Q: What does DFT (r2SCAN) give for intermetallic Y2RuGa (space group P4/mmm) (remark: metallic, and in good metals electrons carry most of the heat)?
A: The B/G is 2.00, the vl is 4.67 km s⁻¹, the speed of sound (transverse waves) is 2.56 km s⁻¹, the Debye velocity is 2.85 km s⁻¹, the TD is 307 K and the minimum lattice thermal conductivity is 0.71 W/(m·K).

Q: What does DFT (r2SCAN) give for TmMn6Sn6 (space group P6/mmm) (remark: metallic, and in good metals electrons carry most of the heat)?
A: The B/G is 1.31, the vl is 4.04 km s⁻¹, the speed of sound (transverse waves) is 2.48 km s⁻¹, the Debye velocity is 2.74 km s⁻¹, the TD is 305 K and the minimum lattice thermal conductivity is 0.70 W/(m·K).

Task: estimate the DFT (r2SCAN) result for YNi2Pt3 (space group P6/mmm) (remark: metallic, and in good metals electrons carry most of the heat).
Answer: B/G 2.35, vl 4.77 km s⁻¹, speed of sound (transverse waves) 2.48 km s⁻¹, Debye velocity 2.78 km s⁻¹, TD 327 K and minimum lattice thermal conductivity 0.85 W/(m·K)

Task: estimate the r2SCAN+rVV10 result for titanium selenide (Ti2Se9) (space group P-1).
Answer: B/G 1.84, vl 2.63 km s⁻¹, speed of sound (transverse waves) 1.48 km s⁻¹, Debye velocity 1.64 km s⁻¹, TD 166 K and minimum lattice thermal conductivity 0.36 W/(m·K)

Q: What does DFT (r2SCAN) give for calcium indium oxide (Ca4InO5) (space group I4/m) (remark: metallic, and in good metals electrons carry most of the heat)?
A: The B/G is 1.76, the vl is 6.98 km s⁻¹, the speed of sound (transverse waves) is 3.97 km s⁻¹, the Debye velocity is 4.42 km s⁻¹, the TD is 545 K and the minimum lattice thermal conductivity is 1.4 W/(m·K).

Task: estimate the DFT (r2SCAN) result for intermetallic V7Rh (space group I4/mmm) (remark: metallic, and in good metals electrons carry most of the heat).
Answer: B/G 3.13, vl 6.49 km s⁻¹, speed of sound (transverse waves) 3.07 km s⁻¹, Debye velocity 3.46 km s⁻¹, TD 436 K and minimum lattice thermal conductivity 1.3 W/(m·K)

Task: estimate the DFT (r2SCAN) result for InZn2Pt2RhY3 (space group Amm2) (remark: metallic, and in good metals electrons carry most of the heat).
Answer: B/G 3.45, vl 4.03 km s⁻¹, speed of sound (transverse waves) 1.84 km s⁻¹, Debye velocity 2.08 km s⁻¹, TD 228 K and minimum lattice thermal conductivity 0.58 W/(m·K)

Task: estimate the DFT (r2SCAN) result for Sr6CaHf(BO3)6 (space group R-3).
Answer: B/G 1.62, vl 5.32 km s⁻¹, speed of sound (transverse waves) 3.10 km s⁻¹, Debye velocity 3.43 km s⁻¹, TD 438 K and minimum lattice thermal conductivity 1.2 W/(m·K)